DFT results

MgIn2Bi [No. 123] | r2SCAN+rVV10 | density of electronic states at εF: 0.36 per eV per atom
PtAg3 [No. 187] | DFT-r2SCAN | density of electronic states at εF: 0.33 per eV per atom
Y3Pt5 [Cmcm] | DFT-r2SCAN | density of electronic states at εF: 0.35 per eV per atom
Ca3Ir4Si4 [No. 71] | DFT-r2SCAN | density of electronic states at εF: 0.36 per eV per atom
Ca2Ni3Ga [No. 194] | DFT-r2SCAN | density of electronic states at εF: 0.60 per eV per atom
Mg14AlSi [No. 187] | DFT-r2SCAN | density of electronic states at εF: 0.40 per eV per atom
Ba2CaBiO5 [No. 36] | DFT-r2SCAN | density of electronic states at εF: 0.10 per eV per atom
La4RuPd2 [No. 12] | DFT-r2SCAN | density of electronic states at εF: 0.65 per eV per atom
V5As [Cmmm] | DFT-r2SCAN | density of electronic states at εF: 0.55 per eV per atom
Nb6W5Fe [No. 71] | DFT-r2SCAN | density of electronic states at εF: 0.53 per eV per atom
MnRhAs2 [No. 31] | DFT-r2SCAN | density of electronic states at εF: 0.38 per eV per atom
AmN [Fm-3m] | DFT-r2SCAN | density of electronic states at εF: 1.02 per eV per atom